First-principles data

Calculations on MgScZr2 in P4mm with PET-MAD-S 1.6 (machine-learned potential) yield a Voigt–Reuss–Hill shear modulus of 18.91 GPa, a polycrystalline Young's modulus (Hill) of 51.10 GPa, an elastic stiffness c11 of 102.8 GPa, an elastic stiffness c12 of 18.61 GPa, an elastic stiffness c13 of 48.80 GPa and an elastic stiffness c33 of 76.52 GPa. Calculations on the potassium silver oxide KAgO2 in P2/m with DFT-r2SCAN yield a Voigt–Reuss–Hill shear modulus of 24.14 GPa, a polycrystalline Young's modulus (Hill) of 63.20 GPa, a VRH Poisson's ratio of 0.309, a polycrystalline longitudinal sound velocity of 4.292 km/s, an isotropic aggregate V_S of 2.256 km/s and a Debye temperature Θ_D from the average sound velocity of 300.2 K. Calculations on the lithium scandium iridium antimonide LiScIrSb in F-43m with PET-OMAD-S (machine-learned potential) yield a Voigt–Reuss–Hill shear modulus of 56.85 GPa, a polycrystalline Young's modulus (Hill) of 147.7 GPa, an elastic stiffness c11 of 161.7 GPa, an elastic stiffness c12 of 103.2 GPa, an elastic stiffness c44 of 88.54 GPa and a VRH Poisson's ratio of 0.299. With DFT-PBEsol, we obtain for the barium strontium oxide Ba2Sr2O3 in Cmm2 a Voigt–Reuss–Hill shear modulus of 12.14 GPa, a polycrystalline Young's modulus (Hill) of 32.98 GPa, an ω_max(Γ) of the simulation cell of 349.0 1/cm, an alloy formation enthalpy from the P-43m parent compounds Ba4O3 and Sr4O3 of 8.759 meV per atom, a VRH Poisson's ratio of 0.358 and a polycrystalline longitudinal sound velocity of 3.622 km/s. With SevenNet-0 (machine-learned potential), we obtain for Y6LaSbO12 in R-3 a Voigt–Reuss–Hill shear modulus of 45.56 GPa, a polycrystalline Young's modulus (Hill) of 121.8 GPa, an elastic stiffness c11 of 184.2 GPa, an elastic stiffness c12 of 86.79 GPa, an elastic stiffness c13 of 100.3 GPa and an elastic stiffness c33 of 176.5 GPa. Calculations on intermetallic Pt6Ir4AlCo in Amm2 with MACE-MPA-0 (machine-learned potential) (remark: not the ground state) yield a Voigt–Reuss–Hill shear modulus of 106.9 GPa, a polycrystalline Young's modulus (Hill) of 284.6 GPa, an ω_max(Γ) of the simulation cell of 262.5 1/cm, an alloy formation enthalpy from the Cmmm parent compounds Pt3Ir2Al and Pt3Ir2Co of -1.340 meV per atom, a VRH Poisson's ratio of 0.331 and a polycrystalline longitudinal sound velocity of 4.715 km/s. With SevenNet-l3i5 (machine-learned potential), we obtain for V4Cr3 in Cm a Voigt–Reuss–Hill shear modulus of 49.93 GPa, a polycrystalline Young's modulus (Hill) of 139.2 GPa, a VRH Poisson's ratio of 0.394, a polycrystalline longitudinal sound velocity of 6.459 km/s, an isotropic aggregate V_S of 2.703 km/s and a Debye temperature Θ_D from the average sound velocity of 392.3 K. Calculations on Al2MgSeS3 in Cm with DFT-PBEsol yield a Voigt–Reuss–Hill shear modulus of 19.76 GPa, a polycrystalline Young's modulus (Hill) of 51.38 GPa, an ω_max(Γ) of the simulation cell of 471.2 1/cm, an alloy formation enthalpy from the I-42m parent compounds MgAl2Se4 and MgAl2S4 of 3.581 meV per atom, a VRH Poisson's ratio of 0.300 and a polycrystalline longitudinal sound velocity of 5.063 km/s. Calculations on Ba3SiGe2O9 in R-3m with SevenNet-0 (machine-learned potential) yield a Voigt–Reuss–Hill shear modulus of 61.13 GPa, a polycrystalline Young's modulus (Hill) of 155.6 GPa, an elastic stiffness c11 of 202.3 GPa, an elastic stiffness c12 of 79.84 GPa, an elastic stiffness c13 of 46.79 GPa and an elastic stiffness c33 of 279.7 GPa. With MACE-MPA-0 (machine-learned potential), we obtain for intermetallic SrCoNi2 in R-3m a Voigt–Reuss–Hill shear modulus of 35.51 GPa, a polycrystalline Young's modulus (Hill) of 91.43 GPa, an elastic stiffness c11 of 182.2 GPa, an elastic stiffness c12 of 60.86 GPa, an elastic stiffness c13 of 15.71 GPa and an elastic stiffness c33 of 122.0 GPa. With PET-OMAD-S (machine-learned potential), we obtain for the yttrium scandium hafnium carbide YSc2Hf3C6 in C2/m a Voigt–Reuss–Hill shear modulus of 115.1 GPa, a polycrystalline Young's modulus (Hill) of 286.6 GPa, an ω_max(Γ) of the simulation cell of 616.8 1/cm, a VRH Poisson's ratio of 0.244, a polycrystalline longitudinal sound velocity of 6.343 km/s and an isotropic aggregate V_S of 3.689 km/s. With DFT-r2SCAN, we obtain for the tungsten osmium sulfide W3OsS4 in P-1 a Voigt–Reuss–Hill shear modulus of 80.76 GPa, a polycrystalline Young's modulus (Hill) of 206.2 GPa, a VRH Poisson's ratio of 0.277, a polycrystalline longitudinal sound velocity of 4.830 km/s, an isotropic aggregate V_S of 2.684 km/s and a Debye temperature Θ_D from the average sound velocity of 352.4 K. With PET-OMat-S (machine-learned potential), we obtain for Sn2CdZnPb4Te8 in I4/mmm a Voigt–Reuss–Hill shear modulus of 17.21 GPa, a polycrystalline Young's modulus (Hill) of 43.76 GPa, an ω_max(Γ) of the simulation cell of 151.7 1/cm, a VRH Poisson's ratio of 0.271, a polycrystalline longitudinal sound velocity of 2.783 km/s and an isotropic aggregate V_S of 1.559 km/s. Calculations on intermetallic Rh6Ni5Pt3 in Amm2 with PET-OMat-S (machine-learned potential) yield a Voigt–Reuss–Hill shear modulus of 99.48 GPa, a polycrystalline Young's modulus (Hill) of 258.8 GPa, an ω_max(Γ) of the simulation cell of 239.2 1/cm, an alloy formation enthalpy from the I4/mmm parent compounds Rh3Ni4 and Rh3Pt4 of -31.29 meV per atom, a VRH Poisson's ratio of 0.301 and a polycrystalline longitudinal sound velocity of 5.125 km/s. Calculations on silicon disulfide in C2/c with rev-vdW-DF2 yield a Voigt–Reuss–Hill shear modulus of 7.66 GPa, a polycrystalline Young's modulus (Hill) of 19.98 GPa and a VRH Poisson's ratio of 0.305. Calculations on scheelite-type yttrium arsenate in I41/a with DFT-r2SCAN yield a Voigt–Reuss–Hill shear modulus of 76.82 GPa, a polycrystalline Young's modulus (Hill) of 198.8 GPa, an elastic stiffness c11 of 279.4 GPa, an elastic stiffness c12 of 131.8 GPa, an elastic stiffness c13 of 101.5 GPa and an elastic stiffness c33 of 230.3 GPa. Calculations on intermetallic La5AuSn2 in Pbam with PET-MAD-S 1.6 (machine-learned potential) yield a Voigt–Reuss–Hill shear modulus of 19.55 GPa, a polycrystalline Young's modulus (Hill) of 51.79 GPa and a VRH Poisson's ratio of 0.325. Calculations on intermetallic Hf2Au2In in P42/mnm with PET-OMat-S (machine-learned potential) yield a Voigt–Reuss–Hill shear modulus of 54.07 GPa, a polycrystalline Young's modulus (Hill) of 142.3 GPa, an elastic stiffness c11 of 175.4 GPa, an elastic stiffness c12 of 110.7 GPa, an elastic stiffness c13 of 95.12 GPa and an elastic stiffness c33 of 210.8 GPa. With MACE-MPA-0 (machine-learned potential), we obtain for intermetallic Ca2PtAu in P4/mmm a Voigt–Reuss–Hill shear modulus of 24.45 GPa, a polycrystalline Young's modulus (Hill) of 64.02 GPa, an elastic stiffness c11 of 82.15 GPa, an elastic stiffness c12 of 43.64 GPa, an elastic stiffness c13 of 42.56 GPa and an elastic stiffness c33 of 81.33 GPa. With SevenNet-l3i5 (machine-learned potential), we obtain for the calcium nickel silicide CaNiSi2 in Cmcm a Voigt–Reuss–Hill shear modulus of 37.72 GPa, a polycrystalline Young's modulus (Hill) of 99.28 GPa, a VRH Poisson's ratio of 0.316, a polycrystalline longitudinal sound velocity of 6.079 km/s, an isotropic aggregate V_S of 3.154 km/s and a Debye temperature Θ_D from the average sound velocity of 409.0 K. With DFT-PBEsol, we obtain for CdInSbS in R3m a Voigt–Reuss–Hill shear modulus of 18.07 GPa, a polycrystalline Young's modulus (Hill) of 48.08 GPa, an elastic stiffness c11 of 75.86 GPa, an elastic stiffness c12 of 34.65 GPa, an elastic stiffness c13 of 30.32 GPa and an elastic stiffness c33 of 83.22 GPa. Calculations on the calcium bismuth oxide CaBiO3 in R3 with MACE-MPA-0+D3(BJ) (machine-learned potential) yield a Voigt–Reuss–Hill shear modulus of 42.34 GPa, a polycrystalline Young's modulus (Hill) of 111.3 GPa, an elastic stiffness c11 of 180.5 GPa, an elastic stiffness c12 of 99.14 GPa, an elastic stiffness c13 of 67.36 GPa and an elastic stiffness c33 of 113.4 GPa. Calculations on LaY2In in I-4m2 with MACE-MPA-0 (machine-learned potential) yield a Voigt–Reuss–Hill shear modulus of 25.50 GPa, a polycrystalline Young's modulus (Hill) of 63.56 GPa, an elastic stiffness c11 of 62.14 GPa, an elastic stiffness c12 of 33.23 GPa, an elastic stiffness c13 of 27.48 GPa and an elastic stiffness c33 of 75.62 GPa. Calculations on CdAg2SiSeTe3 in Cm with DFT-PBEsol yield a Voigt–Reuss–Hill shear modulus of 14.89 GPa, a polycrystalline Young's modulus (Hill) of 40.50 GPa, a VRH Poisson's ratio of 0.360, a polycrystalline longitudinal sound velocity of 3.410 km/s and an isotropic aggregate V_S of 1.595 km/s.